DFT results

| crystal | space group | system | theory | remark | result |
|---|---|---|---|---|---|
| h-BN | P63/mmc | Si on B's site next to Si on B's site, at the measured lattice, charge 0, atom: N with 1 B at 1.43 Å and 2 Si at 1.64 to 1.75 Å, 1.6 Å from the defect | PBEsol ΔSCF on r²SCAN geometries | such values missed their lab check | N 1s core-level shift relative to the perfect crystal -0.66 eV |
| amorphous Al2O3 between TiN(001) electrodes with 5.2 more O per nm² | - | N atom (bonded to 6 Ti at 2.10 to 2.15 Å; 3.0 Å from the defect's centre; 2.2 Å into the electrode from the electrode's other outer plane) at an N vacancy (4.3 Å into the electrode from the electrode's outer plane) in a stack | r²SCAN ΔSCF | atoms' shifts narrowly missed their lab check; one small model of the interface; the stack has a lower, rebuilt form | ΔE_B(N 1s) relative to the same atom in the defect-free system 0.10 eV |